First-principles data

compound & symmetry & system & method & remark & result \\
\hline
TiSiO4 & F222, orthorhombic & - & SevenNet-0+D3(BJ) (machine-learned potential) & - & atomic volume 16.7 Å3/atom \\
Ba2ZrTiO6 & Amm2 & +3% biaxial strain in the (001) plane & PET-OMat-S (machine-learned potential) & - & strain energy Es 21.32 meV atom⁻¹; avg. in-plane stress (+ = tension) 7.468 GPa \\
YLaAl2O6 & P21/c, monoclinic & - & SevenNet-l3i5 (machine-learned potential) & - & atomic volume 13.5 Å3/atom \\
IrCu2Al6 & P2/m, monoclinic & under an applied pressure of 16 GPa & r2SCAN+rVV10 & - & average DOS within approximately ±0.2 eV of the Fermi level 0.279 states/eV per atom \\
SnZrS4 & - & sheet & optB88-vdW & - & ionisation energy 6.56 eV \\
cubic perovskite PbTiO3 & - & - & PBEsol & doubtful & conduction-band effective mass 0.65 m_e \\
ZnSnPAs & I212121, orthorhombic & (001) in-plane biaxial strain of +2% & PBE & - & a 5.916 angstrom; lattice constant b 5.946 angstrom; lattice parameter c 11.48 angstrom; crystallographic density Dx 4.772 g cm⁻³; mean NN distance 2.489 angstrom; minimum first-shell coordination distance d_min of As 2.512 angstrom \\
Co3NiSi4 & R3, rhombohedral & fixed Co3PdSi4 cell & PBEsol & - & mean NN distance 2.339 angstrom; mean bond length between the Ni site and its 13 nearest neighbours 2.574 angstrom \\